HSE06 on r2SCAN geometries gives an O atom (bonded to 3 In at 2.06 to 2.13 Å) in amorphous InGaZnO4 (a-InGaZnO4) (pristine, quenched model 7) (remark: such values missed their lab check; a learned potential made the glass; the sign means little, as η is near 1) an electric quadrupole coupling constant C_Q of the O-17 nucleus of 5.08 MHz.